[B2GP-PLYP-D3(BJ)//ωB97X-D3(BJ)] gas-phase dissociative ionization e⁻ + AlMe2(OPh) → AlMe2⁺ + OPh + 2 e⁻ (remark: not checked against measurements; spin-contaminated): E_th (thermochemical, 0 K) = 10.66 eV
[ωB97M-V//ωB97X-D3(BJ)] gas-phase DI channel e⁻ + CH₂BrI → 2e⁻ + CHBrI⁺ + H: E_th (thermochemical, 0 K) = 12.04 eV
[ωB97M-V//ωB97X-D3(BJ)] e + AlH₃(THF) → AlH₂(THF) + H⁻ (dissociative attachment, gas phase), thf: tetrahydrofuran (remark: not checked against measurements): E_th (thermochemical, 0 K) = 3.04 eV
[PBE0-D3(BJ)//ωB97X-D3(BJ)] gas-phase dissociative electron attachment e⁻ + GaF3(NHMe2) → GaF3⁻ + HNMe2 (remark: not checked against measurements): E_th (thermochemical, 0 K) = -0.07 eV